DFT results

With r²SCAN, we obtain for Ca2Ti3O8 (C2/m) a shortest Ti–O distance of 1.90 angstrom and a shortest Ca–O distance of 2.30 angstrom. With r²SCAN, we obtain for In(SeO3)(OH) (P-1) a shortest H–O distance of 0.97 angstrom, a shortest Se–O distance of 1.67 angstrom and a shortest In–O distance of 2.09 angstrom. Calculations on trigonal Mo3MnGa2C2 (P3m1, no. 156) with r²SCAN yield a shortest Mn–C distance of 2.02 angstrom, a shortest Mo–C distance of 2.11 angstrom, a shortest Mn–Ga distance of 2.66 angstrom and a shortest Mo–Ga distance of 2.73 angstrom. With r²SCAN+U, we obtain for Fe2TeO6 (P42/mnm) a shortest Te–O distance of 1.93 angstrom and a shortest Fe–O distance of 2.01 angstrom. Calculations on rhombohedral zinc hexafluorostannate (R-3, no. 148) with r²SCAN yield a shortest Sn–F distance of 1.97 angstrom and a shortest Zn–F distance of 2.02 angstrom. With r²SCAN+rVV10, we obtain for trigonal Bi4GeTe7 (P-3m1, no. 164) a shortest Ge–Te distance of 3.00 angstrom and a shortest Bi–Te distance of 3.05 angstrom. Calculations on CsBi2CuBr8 (P-1) with r²SCAN+rVV10 yield a shortest Cu–Br distance of 2.23 angstrom, a shortest Bi–Br distance of 2.69 angstrom and a shortest Cs–Br distance of 3.51 angstrom. Calculations on orthorhombic ordered Mg0.5Zn0.5Se (Pmn2_1, no. 31) with r²SCAN+rVV10 yield a shortest Zn–Se distance of 2.45 angstrom and a shortest Mg–Se distance of 2.54 angstrom. With r²SCAN+rVV10, we obtain for Ba3Sr2Au4Zn2 (P-3m1) a shortest Au–Zn distance of 2.65 angstrom, a shortest Sr–Au distance of 3.10 angstrom, a shortest Ba–Au distance of 3.31 angstrom and a shortest Ba–Zn distance of 3.47 angstrom. Calculations on hexagonal perovskite Ba3LaRu2O9 with r²SCAN yield a shortest Ru–O distance of 1.92 angstrom, a shortest La–O distance of 2.34 angstrom and a shortest Ba–O distance of 2.77 angstrom. With r²SCAN, we obtain for orthorhombic HfZr2N (Cmc2_1, no. 36) a shortest Hf–N distance of 2.20 angstrom and a shortest Zr–N distance of 2.28 angstrom. Calculations on orthorhombic Y3GaO6 (Cmc2_1, no. 36) with r²SCAN yield a shortest Ga–O distance of 1.83 angstrom and a shortest Y–O distance of 2.19 angstrom.